HSE06 ΔSCF on r2SCAN+rVV10 geometries predicts that an O atom (in a molecule with no bond to the surface; bonded to C; accepting 2 H bonds from O) of intact adsorbed acetylacetone (enol) on amorphous SiO2 with 4.1 OH per nm² (coverage 0.69 per nm²) (remark: not checked against measurements; one small patch, and a learned potential made the glass; the surface is metastable, as it has a lower form) has an O 1s binding energy shift relative to O bonded to C in gas-phase acetylacetone of 0.40 eV. DFT-r2SCAN predicts that an O atom (of a hydroxyl; neighbours Zn at 1.98 Å (which has 4 O), Zn at 2.05 Å (4 O), Zn at 2.21 Å (4 O); H at 0.969 Å; 0.97 Å from the defect) at interstitial H (charge +1; as a hydroxyl; nearest metals Zn at 2.4 Å, Zn at 2.4 Å, Zn at 2.5 Å, Zn at 2.9 Å and Zn at 2.9 Å) in amorphous indium zinc oxide with an atomic In:Zn ratio of 1:3 (remark: not checked against measurements; a learned potential made the glass; without the cell's charged background, about 0.2 eV higher per unit of positive charge; with the core hole its sign may differ) has an initial-state O 1s binding energy relative to the average for oxygen in the defect-free film of 1.22 eV and an initial-state contribution to the O 1s binding energy shift, referenced to the same atom with no defect present of 1.85 eV. LAK on r2SCAN geometries predicts that an O atom (bonded to 4 In at 2.09 to 2.22 Å) in amorphous mixed oxide of indium, gallium and zinc in the atomic proportions 4:2:3 (defect-free, quenched sample 5) (remark: such values missed their lab check; a learned potential made the glass) has a ¹⁷O NMR quadrupolar coupling parameter C_Q of 2.37 MHz. ωB97X-D3(BJ) predicts that gaseous SbCl2(OEt) (name: dichloro(ethoxo)antimony) has a ZPVE of 1.994 eV. rev-vdW-DF2//r2SCAN+rVV10 gives the reaction Li* + F* + H2(g) → Li vacancy + LiH(g) + HF(g) at a top Li atom (originally bonded to 5 F) on (100) facet of LiF (1.18 nm² cell) (remark: r2SCAN+rVV10 missed its lab check on which materials etch) an overall reaction energy per removed atom of 5.92 eV. transition-state theory with Eckart tunneling on r2SCAN-D4//ωB97X-D3(BJ) predicts that the gas-phase reaction HfI4 + SiH3OH → Hf(OSiH3)I3 + HI (second reactant: a molecular model of a lone silanol, in its smallest model; surface modeled: silica) (remark: not checked against measurements) has a log10 of the bimolecular rate constant in cm³/(molecule·s) at 100 °C (high-pressure limit) of -13.8, a log10 of the bimolecular rate constant in cm³/(molecule·s) at 200 °C (high-pressure limit) of -13.9, a log10 of the bimolecular rate constant in cm³/(molecule·s) at 300 °C (high-pressure limit) of -13.9 and a log10 of the bimolecular rate constant in cm³/(molecule·s) at 400 °C (high-pressure limit) of -13.9. DLPNO-CCSD(T)/CBS//B3LYP-D4 plus ωB97M-V/SMD solvation predicts that the Si(NH2)3-NH2 + H3O⁺ acid hydrolysis reaction in water (Si–N cleavage, silicon nitride cluster model) (3 further explicit waters, etchant at 1 mol/L, associative path) (remark: this method missed its lab check; ωB97M-V's Si-N barriers are far below those from measured etch rates) has an overall free-energy barrier ΔG‡ (25 °C, largest climb from the reactants or any earlier minimum) of 43.3 kJ mol⁻¹ and a lg(k/s⁻¹) per bond from Eyring theory at 25 °C and c(etchant) = 1 mol/L of 5.2. r2SCAN+rVV10//rev-vdW-DF2 predicts that TaCl4* → TaCl3* + Cl* on the Si-terminated TaSi2(10-12) surface (remark: this method puts whole depositions too far uphill; the surface itself rearranges) has a reaction energy with each species adsorbed separately of -0.99 eV. transition-state theory on HSE06-D3(BJ)//r2SCAN+rVV10 predicts that the reaction N-H* + AlEt3 → N-AlEt2* + C2H6 (AlEt3 = triethylaluminium) on a-Si3N4 with 4.3 NH2/nm² and 4.3 NH/nm² (1.16 nm² cell, gas at 10 Pa) (remark: r2SCAN+rVV10 missed its lab check on sticking probabilities; its edge-sharing tetrahedra may be unusually reactive; one patch of a glass that a learned potential made; the slab has a lower form) has an activation energy for reaction out of the adsorbed state from the Arrhenius equation at 250 °C of 0.95 eV, a base-10 logarithm of the unimolecular rate constant from the adsorbed state in s⁻¹ at 250 °C of 3.2, a log10 of the rate constant of the reverse reaction in s⁻¹ at 250 °C of 1.2 and a base-10 logarithm of the reactive sticking coefficient, 250 °C of 0.0. TASK on r2SCAN geometries gives GaN:Se (P6₃mc) with [Se] = 9.2×10²⁰ cm⁻³ (2.08% of N sites) (periodic array of neutral dopants, at the undoped r2SCAN lattice, no spin-orbit coupling) (remark: the same calculation in HSE06 missed its lab check) a calculated E_g(charged) − E_g(neutral) for the undoped host with as many extra electrons in jellium of -0.034 eV, an optical band gap widening (undoped host, same electron concentration, jellium background) of 1.285 eV, a m*_opt (undoped host + jellium, same electron concentration) of 0.405 mₑ and an unscreened plasma energy ħω_p of the undoped host at the same electron density in jellium of 1.76 eV. PBE0-D3(BJ)//ωB97X-D3(BJ) gives gaseous Ni(MeCp) (name: (methylcyclopentadienyl)nickel) (remark: not checked against measurements; a ground state's spin is unsure) an adiabatic electron affinity (EA_a) of 0.75 eV and a vertical detachment energy of the anion of 0.89 eV. transition-state theory on rev-vdW-DF2//r2SCAN+rVV10 predicts that tetrakis(dimethylamido)zirconium adsorbed on a full inhibitor layer of acetic acid (bound by AcOH → C2H3O2* + ½ H2; 7.4 per nm²) on clean W(110) surface (1.48 nm² cell, gas at 10 Pa) (remark: not checked against measurements; with estimated vibrations) has a log10 of the equilibrium fractional coverage by the intact molecule at 250 °C, ignoring reactions of -11.0. DFT-r2SCAN predicts that S substituting for Al at the Σ3 (111)[1-10] symmetric tilt grain boundary in CsCl-type RuAl (3.24 solute atoms per nm²) has a d_min(S-Ru) of 2.30 Å, a net atomic charge of the S solute from Bader analysis of -0.58 e and an expansion normal to the boundary relative to the clean boundary of 0.03 Å. DFT-r2SCAN gives antipolar Pbca ZrO2 co-doped with 12.5% La and 6.25% Ce on the cation sublattice and charge-compensated by 3.12% vacancies on the O sublattice (stress-free, one quasi-random Zr26La4Ce2O62 cell) (remark: not checked against measurements; the antipolar phase is strongly distorted) a calculated bandgap energy (counting any defect levels) of 2.08 eV. r2SCAN with HSE06 band edges gives a Mo substitutional in diamond cubic Si (Fd-3m) (in the growth that favours it most, with chemical potentials relative to the elements of -1.41 eV for Mo and 0 eV for Si) (remark: the defect may not keep this charge in a larger cell; not checked against measurements) a formation energy at the VBM for charge state -2 of 6.90 eV. detailed balance with unit sticking on r2SCAN+rVV10//rev-vdW-DF2 gives surface-bound SiBr2I2 on (10-11)-oriented hexagonal MoSi2 with silicon termination (remark: the same calculation in rev-vdW-DF2 missed its lab check on binding energies) a log10 of the desorption rate constant in s⁻¹ at 200 °C of 11.0, a log10 of the desorption rate constant in s⁻¹ at 300 °C of 12.0 and a log10 of the desorption rate constant in s⁻¹ at 400 °C of 12.8. r2SCAN on HSE06 geometries predicts that a substitutional Mo impurity at the Hf site in m-HfO2 (charge -1, spin 3/2, about C1 symmetry, nucleus: O with 3 Hf at 2.08 to 2.13 Å, 2.69 Å from the atom with the most spin) (remark: in a test radical the isotropic part was over 25% off the all-electron value) has a ¹⁷O hyperfine coupling (A_xx + A_yy + A_zz)/3 of -12.5 MHz and an anisotropic ¹⁷O hyperfine coupling constant b (A∥ = a + 2b) of -1.92 MHz. B2GP-PLYP-D3(BJ)//ωB97X-D3(BJ) gives the gas-phase dissociative ionization e⁻ + Ta(NtBu)F → TaF⁺ + NtBu + 2 e⁻ (remark: not checked against measurements) a thermochemical threshold at 0 K of 13.81 eV. r2SCAN+rVV10 predicts that SiBr4/a-Al2O3 with 7.2 surface OH groups per nm² (coverage 0.90 per nm², intact) (remark: one small patch, and a learned potential made the glass; the surface is metastable, as it has a lower form; at best metastable, as a reacted form is lower in r2SCAN+rVV10) has an E_def(surface) of 0.94 eV, a deformation energy of the adsorbate of 2.32 eV, an adsorbate-slab interaction energy, excluding deformation energies of -4.23 eV, an E_c^nl contribution to E_ads of -0.46 eV, a zero-point energy change upon adsorption (ΔZPE) of 0.01 eV and a top harmonic vibrational wavenumber of the adsorbate of 773 1/cm. rev-vdW-DF2 gives the (CH3)3CN-covered N-terminated ε-TaN(10-11) surface (1.96 nm² cell) (remark: not checked against measurements) an E_f/adsorbate (mean) at 0.5 per nm², gas references CH4, NH3 and H2 of 0.56 eV, an E_f/adsorbate (mean) at 1.0 per nm², gas references CH4, NH3 and H2 of 0.53 eV, an E_f/adsorbate (mean) at 1.5 per nm², gas references CH4, NH3 and H2 of 0.53 eV, an E_f/adsorbate (mean) at 2.0 per nm², gas references CH4, NH3 and H2 of 0.54 eV, an E_f/adsorbate (mean) at 2.6 per nm², gas references CH4, NH3 and H2 of 0.62 eV and an E_f/adsorbate (mean) at 3.1 per nm², gas references CH4, NH3 and H2 of 0.73 eV. CCSD(T)//ωB97X-D3(BJ) gives the homogeneous gas reaction in which PtCl2(CO)2 and SiH2I2 swap ligands to yield PtClI(CO)2 and SiH2ClI (remark: not checked against measurements) a ΔH of reaction at 298 K of -54.4 kJ mol⁻¹. DFT-r2SCAN predicts that a Ga atom (bonded to 4 O; 3.10 Å from the defect) at an O vacancy holding two H (charge +2; as one H on metal and a hydroxyl; the missing O was bonded to 3 Ga; nearest metals Ga at 1.8 Å, Ga at 1.8 Å, Ga at 2.6 Å, Ga at 3.1 Å and Ga at 3.5 Å) in amorphous Ga2O3 (remark: such values missed their lab check; a learned potential made the glass) has a quadrupole interaction constant C_Q of the ⁷¹Ga nucleus of -13.3 MHz and an asymmetry parameter η of the electric field gradient tensor of 0.39. ωB97M-V//ωB97X-D3(BJ) gives the gas-phase dissociative ionization e⁻ + MoCpMe2 → MoMe2⁺ + Cp + 2 e⁻ (remark: not checked against measurements; a ground state's spin is unsure) a thermochemical threshold at 0 K of 10.65 eV. ωB97X-D3(BJ) predicts that gaseous TaMe2 (name: dimethyltantalum) has a center–ligand internuclear distance R(Ta–C) of 2.102 Å and a θ_C-Ta-C of 132 deg. rev-vdW-DF2 predicts that SiHCl3 adsorbed on the Si-terminated NbSi2(10-12) surface (remark: some starts fell apart, so it may be short-lived) has an adsorption-induced change in zero-point energy of 0.02 eV, a Bader charge on the adsorbate (net) of -0.04 e, a work function change upon adsorption at one adsorbate per 1.53 nm² of -0.26 eV and a top harmonic vibrational frequency of the adsorbed species of 2236 1/cm. ωB97M-V/SMD//B3LYP-D4 gives Hf silicate Hf-O bond cleavage by H3PO4 (HfF3-OSi(OH)3 cluster, water as solvent) (3 further explicit waters, etchant at 1 mol/L, a path on which the metal first binds the new group) (remark: this method missed its lab check; includes the metal's uptake of water; the metal may hold too few waters; forms with a further bridge, which can be much lower, were left out) an E_el(product complex) − E_el(separated reactants) of -174.7 kJ mol⁻¹. RPBE on r2SCAN+rVV10 geometries gives one Re atom on free-standing graphene with a hexavacancy (one ring removed) (remark: the same calculation in r2SCAN+rVV10 missed its lab check) an energy at the most stable site relative to an adatom on the pristine sheet of -8.96 eV. r2SCAN+rVV10 with HSE06 band edges gives Ti at an interstitial site in sphalerite ZnTe (in the growth that favours it most, with chemical potentials relative to the elements of -0.75 eV for Ti) (remark: a lower state may be missing; not checked against measurements) a formation energy at the VBM for charge state +2 of 0.12 eV, a formation energy at the VBM for charge state +1 of 0.86 eV and a midgap formation energy of 2.02 eV. LAK predicts that CaF2-type CoSi2 (remark: not checked against measurements) has a Fermi surface area (both spin channels included) of 32.5 Å⁻², an average carrier speed at the Fermi level of 8.13 ×10⁵ m/s and a N(E_F) of 0.319 states/(eV atom). harmonic transition-state theory on rev-vdW-DF2 gives the bond scission of adsorbed CHCO that gives CHC* and O* on iridium (211) (remark: this method missed its lab check on barriers) a 200 °C forward rate constant, log10(k/s⁻¹) of -3.8, a 300 °C forward rate constant, log10(k/s⁻¹) of -0.8, a 400 °C forward rate constant, log10(k/s⁻¹) of 1.3 and a log10 of the reverse rate coefficient in s⁻¹ per surface site at 300 °C, for unit coverages of the reacting species of -6.2. HSE06 on r2SCAN geometries gives an ordered alloy with In on 1 of 2 Ga sites in GaN (P63mc) (wurtzite structure, neutral GaInN2 cell of symmetry P3m1, In fills whole (0001) planes, in shear on (10-10) along [-12-10], other stresses relaxed) (remark: on a coarse k-mesh that may miss the band edges) a bandgap between the highest occupied and lowest unoccupied states at the maximum of the r2SCAN stress–strain curve (zero if the guest species contributes free carriers) of 1.06 eV. RPBE gives B on Al's site in Al3Sc (Pm-3m) (remark: not checked against measurements) a relative formation energy of B (most stable site = 0) under extreme Al-rich conditions, at which a native defect forms at no energy cost of 0.97 eV, a relative formation energy of B (most stable site = 0) under extreme Sc-rich conditions, at which a native defect forms at no energy cost of 0.23 eV and an E_f − E_f,min for B sites at mid-range chemical potentials of 0.60 eV.